Computed values

[HSE06 hybrid DFT] monoclinic Sc4Nb6Ge5As (space group Cm, No. 8), close pair (remark: doubtful: it includes the strain energy of another functional's geometry): energy change ΔE on forming the pair from isolated defects = -0.172 eV
[mBEEF] triclinic Ba4BO7 (space group P1, No. 1), close pair (remark: doubtful: it includes the strain energy of another functional's geometry): energy change ΔE on forming the pair from isolated defects = 4.939 eV
[rMS-RPBEl] Ti7FeIn4N4 (space group P-3m1), middle pair (remark: doubtful: it includes the strain energy of another functional's geometry): energy change ΔE on forming the pair from isolated defects = -0.205 eV
[r2SCAN meta-GGA] monoclinic CdGa6N2P5 (space group C2, No. 5), middle pair (remark: doubtful: the reference from which the result counts may be unsound): energy change ΔE on forming the pair from isolated defects = -0.181 eV